At the transition-state theory on r2SCAN+rVV10 level, MoF6 adsorbed on β-Si3N4(0001) with 6.0 OH/nm² and 6.0 NH/nm² (surface cell area 1.50 nm², p = 10 Pa) (remark: not checked against measurements; includes a surface proton's move; the slab has a lower form) shows a log10 of the equilibrium site occupancy (fraction of sites) by the intact molecule at 250 °C, neglecting reactions of -6.5.
At the transition-state theory on r2SCAN+rVV10 level, trimethylaluminium adsorbed on clean TiN(100) surface (surface cell area 1.16 nm², p = 10 Pa) (remark: not checked against measurements) shows a log10 of the equilibrium site occupancy (fraction of sites) by the intact molecule at 250 °C, neglecting reactions of 0.0.
According to transition-state theory on HSE06-D3(BJ)//r2SCAN+rVV10, dichlorobis(cyclopentadienyl)hafnium adsorbed on amorphous Al2O3 with 7.2 OH per nm² (1.11 nm² cell, gas at 10 Pa) (remark: not checked against measurements; one patch of a glass that a learned potential made; the slab has a lower form) has a log10 of the equilibrium site occupancy (fraction of sites) by the intact molecule at 250 °C, neglecting reactions of -0.9.
At the transition-state theory on r2SCAN+rVV10 level, HfCl4 adsorbed on a full inhibitor layer of 1,2,4-triazole (bound by triazole + OH* → C2H2N3* + H2O; 3.4 per nm²) on amorphous SiO2 with 4.1 OH per nm² (1.45 nm² cell, gas at 10 Pa) (remark: not checked against measurements; one patch of a glass that a learned potential made; the slab has a lower form; with estimated vibrations) shows a log10 of the equilibrium site occupancy (fraction of sites) by the intact molecule at 250 °C, neglecting reactions of 0.0.
At the transition-state theory on optB88-vdW//r2SCAN+rVV10 level, ZrCl4 adsorbed on clean (110) surface of tungsten (surface cell area 1.13 nm², p = 10 Pa) (remark: not checked against measurements; the adsorbed molecule has a nearly broken bond) shows a log10 of the equilibrium site occupancy (fraction of sites) by the intact molecule at 250 °C, neglecting reactions of 0.0.
According to transition-state theory on r2SCAN+rVV10, tricarbonyl(trimethylenemethane)ruthenium adsorbed on a full inhibitor layer of diethyl sulfide (bound by Et2S → C4H9S* + ½ H2; 2.7 per nm²), less one molecule per cell, on bare Cu(111) (1.48 nm² cell, gas at 10 Pa) (remark: not checked against measurements; the inhibitors move aside, over an unknown barrier; with estimated vibrations) has a log10 of the equilibrium site occupancy (fraction of sites) by the intact molecule at 250 °C, neglecting reactions of -4.6.
According to transition-state theory on rev-vdW-DF2//r2SCAN+rVV10, Mo(CO)6 adsorbed on a full inhibitor layer of butylphosphonic acid (bound by BuPO3H2 → PC4H10O3* + ½ H2; 5.9 per nm²) on bare Mo(110) (1.54 nm² cell, gas at 10 Pa) (remark: not checked against measurements; its electronic state is in doubt; with estimated vibrations) has a log10 of the equilibrium site occupancy (fraction of sites) by the intact molecule at 250 °C, neglecting reactions of -10.6.
At the transition-state theory on optB88-vdW//r2SCAN+rVV10 level, tetrakis(ethylmethylamido)hafnium adsorbed on a full inhibitor layer of pyridine (bound by pyridine → pyridine*; 2.5 per nm²), less one molecule per cell, on clean (0001) surface of ruthenium (surface cell area 1.57 nm², p = 10 Pa) (remark: not checked against measurements; with estimated vibrations) shows a log10 of the equilibrium site occupancy (fraction of sites) by the intact molecule at 250 °C, neglecting reactions of -3.7.
At the transition-state theory on HSE06-D3(BJ)//r2SCAN+rVV10 level, MoOF4 adsorbed on a-TiO2 with a surface OH coverage of 4.1 per nm² (surface cell area 1.46 nm², p = 10 Pa) (remark: not checked against measurements; one patch of a glass that a learned potential made) shows a log10 of the equilibrium site occupancy (fraction of sites) by the intact molecule at 250 °C, neglecting reactions of -1.8.
At the transition-state theory on optB88-vdW//r2SCAN+rVV10 level, tricarbonyl(trimethylenemethane)ruthenium adsorbed on a full inhibitor layer of butanethiol (bound by BuSH → C4H9S* + H*; 5.1 per nm²), less one molecule per cell, on bare C54-TiSi2(001) (1.57 nm² cell, gas at 10 Pa) (remark: not checked against measurements; the slab has a lower form; with estimated vibrations) shows a log10 of the equilibrium site occupancy (fraction of sites) by the intact molecule at 250 °C, neglecting reactions of -7.6.
According to transition-state theory on r2SCAN+rVV10, RuO4 adsorbed on a-HfO2 with a surface OH coverage of 6.7 per nm² (surface cell area 1.19 nm², p = 10 Pa) (remark: not checked against measurements; a structure isn't fully relaxed; one patch of a glass that a learned potential made) has a log10 of the equilibrium site occupancy (fraction of sites) by the intact molecule at 250 °C, neglecting reactions of -3.8.
According to transition-state theory on optB88-vdW//r2SCAN+rVV10, tricarbonyl(trimethylenemethane)ruthenium adsorbed on a full inhibitor layer of 3-hexyne (bound by hexyne + H* → C6H11*; 3.0 per nm²), less one molecule per cell, on hydroxylated m-ZrO2(-111) with 4.5 bridging OH/nm² (surface cell area 1.33 nm², p = 10 Pa) (remark: not checked against measurements; the reference layer relaxed to a lower form; with estimated vibrations) has a log10 of the equilibrium site occupancy (fraction of sites) by the intact molecule at 250 °C, neglecting reactions of -7.3.
According to transition-state theory on rev-vdW-DF2//r2SCAN+rVV10, SiCl4 adsorbed on H–Si(110) (every top-layer Si singly H-terminated) (surface cell area 1.25 nm², p = 10 Pa) (remark: not checked against measurements) has a log10 of the equilibrium site occupancy (fraction of sites) by the intact molecule at 250 °C, neglecting reactions of -9.5.
At the transition-state theory on HSE06-D3(BJ)//r2SCAN+rVV10 level, MoCl5 adsorbed on a full inhibitor layer of aniline (bound by aniline + OH* → C6H6N* + H2O; 2.7 per nm²), less one molecule per cell, on amorphous MoO3 with an OH density of 4.1 nm⁻², as a model of native Mo oxide (surface cell area 1.46 nm², p = 10 Pa) (remark: not checked against measurements; one patch of a glass that a learned potential made; with estimated vibrations) shows a log10 of the equilibrium site occupancy (fraction of sites) by the intact molecule at 400 °C, neglecting reactions of -0.5.